GGA-PBE run on CaFeF5 (C2/c, No. 15) finished: site magnetic moment (max.) = 3.85 μB, magnetization = 0.00 T, magnetic energy difference ΔE = E_other − E_FM (lowest-energy other order) = -71 meV per magnetic atom